Simulation summary

compound & system & theory & result \\
\hline
HgZn2S3 & (11-20) film, about 8 Å thick (on the ordered crystal's own axes), with Se for the outermost S & PBEsol & mean nearest-neighbour distance 2.317 Å; thickness t measured between outermost atomic centres 7.057 Å; distance from a substituted site to the nearest host atom in the film 2.387 Å \\
Ga$_2$Ir$_2$ScMg & film with its surfaces parallel to the (11-20) planes, ≈9 Å thick, Ga → Ge substitution at the outermost Ga sites & HISS & calculated band gap 0.0 eV \\